DFT results

| Crystal | Symmetry | Case | Functional | Remark | Result |
|---|---|---|---|---|---|
| fcc Pd | - | - | r²SCAN | - | density of states within about 0.2 eV of the Fermi level 2.045 states/eV per atom; mean Fermi velocity 2.923 10⁵ m/s |
| AlB2-type MgB2 | - | - | PW91 | - | density of states within about 0.2 eV of the Fermi level 0.229 states/eV per atom; mean Fermi velocity 8.437 10⁵ m/s |
| ZrTaC2 | P4/mmm | - | GGA-PBE | - | density of states within about 0.2 eV of the Fermi level 0.288 states/eV per atom; mean Fermi velocity 7.385 10⁵ m/s |
| TaN | - | thin (10-10)-oriented layer, ca. 8 Å thick, outermost tantalum exchanged for vanadium | GGA-PBEsol | - | density of states within about 0.2 eV of the Fermi level 0.607 states/eV per atom; spin polarisation near the Fermi level 55.88 %; largest spin moment on one atom 1.320 μB |
| fcc Al | - | (111) surface plane, slab thickness = 14.0 Å | GGA-PBEsol | - | density of states within about 0.2 eV of the Fermi level 0.467 states/eV per atom |
| K | - | thin (110)-oriented layer, ca. 11 Å thick, outermost potassium exchanged for cesium | PBEsol+D3 | - | density of states within about 0.2 eV of the Fermi level 1.145 states/eV per atom |
| rock-salt HfC | Fm-3m | (110) surface, 9.7 Å film | DFT-LDA | - | density of states within about 0.2 eV of the Fermi level 0.322 states/eV per atom |
| HfZr4N5 | Immm | (010) surface, 4.5 Å film | vdW-DF | doubtful | density of states within about 0.2 eV of the Fermi level 0.451 states/eV per atom |
| ScAg2 | - | thin (001)-oriented layer, ca. 14 Å thick, outermost silver exchanged for gold | r²SCAN | - | density of states within about 0.2 eV of the Fermi level 0.686 states/eV per atom |
| CsCl-type RhAl | - | - | optB86b-vdW | - | density of states within about 0.2 eV of the Fermi level 0.291 states/eV per atom; mean Fermi velocity 5.453 10⁵ m/s |
| B11 TiCu | - | (001) surface plane, slab thickness = 17.5 Å | GGA-PBE | - | density of states within about 0.2 eV of the Fermi level 0.948 states/eV per atom |
| RuCoSi2 | P21 | - | GGA-PBEsol | - | density of states within about 0.2 eV of the Fermi level 0.567 states/eV per atom; spin polarisation near the Fermi level -13.11 %; largest spin moment on one atom 0.591 μB |
| Ta3CN2 | Cm | - | GGA-PBEsol | - | density of states within about 0.2 eV of the Fermi level 0.446 states/eV per atom |
| In | - | thin (111)-oriented layer, ca. 8 Å thick, outermost indium exchanged for niobium | GGA-PBE | doubtful | density of states within about 0.2 eV of the Fermi level 1.422 states/eV per atom |
| InSb | Pmmn | (010) surface plane, slab thickness = 17.5 Å | DFT-LDA | - | density of states within about 0.2 eV of the Fermi level 0.471 states/eV per atom |
| CoB | Pnma | (100) surface plane, slab thickness = 10.2 Å | GGA-PBE | doubtful | density of states within about 0.2 eV of the Fermi level 0.550 states/eV per atom |
| HfTa2Si6 | C222 | (001) surface plane, slab thickness = 19.9 Å | GGA-PBEsol | - | density of states within about 0.2 eV of the Fermi level 0.420 states/eV per atom |
| body-centered cubic Ra | - | (110) surface plane, slab thickness = 14.3 Å | r²SCAN | - | density of states within about 0.2 eV of the Fermi level 1.061 states/eV per atom |
| ordered TaAs0.5P0.5 | Imm2 | - | GGA-PBEsol | - | density of states within about 0.2 eV of the Fermi level 0.135 states/eV per atom |
| InSbTe3 | R3m | - | PBE+D3(BJ) | doubtful | density of states within about 0.2 eV of the Fermi level 0.177 states/eV per atom |
| LaIn3 | Pm-3m | (111) surface plane, slab thickness = 5.5 Å | GGA-PBE | - | density of states within about 0.2 eV of the Fermi level 0.635 states/eV per atom |
| ordered Zr0.5Ti0.5Si | Pmn21 | (100) surface plane, slab thickness = 7.5 Å | GGA-PBEsol | - | density of states within about 0.2 eV of the Fermi level 0.579 states/eV per atom |
| CaBeZnGe2 | P4/nmm | (100) surface plane, slab thickness = 4.0 Å | GGA-PBE | - | density of states within about 0.2 eV of the Fermi level 0.446 states/eV per atom |
| TaInSe2 | P-6m2 | (11-20) surface, 10.2 Å film | GGA-PBE | - | density of states within about 0.2 eV of the Fermi level 0.360 states/eV per atom |
| TiNbSi2 | Immm | - | rev-vdW-DF2 | - | density of states within about 0.2 eV of the Fermi level 0.485 states/eV per atom; mean Fermi velocity 5.433 10⁵ m/s |
| MgSc2Al | Fm-3m | (110) surface plane, slab thickness = 7.3 Å | GGA-PBE | - | density of states within about 0.2 eV of the Fermi level 0.934 states/eV per atom |
| Ru2CoCuAl2 | Cmmm | (100) surface, 8.2 Å film | GGA-PBE | - | density of states within about 0.2 eV of the Fermi level 1.093 states/eV per atom; spin polarisation near the Fermi level -33.17 %; largest spin moment on one atom 1.447 μB |
| VWSi4 | C2/m | - | r²SCAN | - | density of states within about 0.2 eV of the Fermi level 0.307 states/eV per atom |
| KNi2Se2 | I4/mmm | (100) surface plane, slab thickness = 7.8 Å | BLYP | - | density of states within about 0.2 eV of the Fermi level 1.329 states/eV per atom |
| MnP-type NiSi | - | (001) surface plane, slab thickness = 11.2 Å | WC | - | density of states within about 0.2 eV of the Fermi level 0.401 states/eV per atom |
| α-Sr2VO4 | I4/mmm | - | GGA-PBEsol | - | density of states within about 0.2 eV of the Fermi level 0.326 states/eV per atom; spin polarisation near the Fermi level 82.58 %; largest spin moment on one atom 0.740 μB |
| β-LiPb | - | - | revPBE | - | density of states within about 0.2 eV of the Fermi level 0.341 states/eV per atom; mean Fermi velocity 14.03 10⁵ m/s |